Simulation summary

| Crystal | Symmetry | System | Method | Work function [eV] |
|---|---|---|---|---|
| cubic CaYPt2 | Fm-3m | (110) face, 7.3 Å film | optB88-vdW | 2.95 |